First-principles data

At the r2SCAN meta-GGA level, Nb12ZnIn3 in Pmmm shows a plasma frequency of 3.11 eV, a rms Fermi velocity of 2.21 ×10⁵ m/s, a resistivity times mean free path of 12.5 ×10⁻¹⁶ Ω m², a lowest plasma frequency of 2.94 eV, a highest plasma frequency of 3.20 eV and a resistivity times mean free path along best axis of 11.9 ×10⁻¹⁶ Ω m². At the r2SCAN meta-GGA level, ScMnCoP2 in I-4m2 shows a resistivity times mean free path along worst axis of 17.4 ×10⁻¹⁶ Ω m².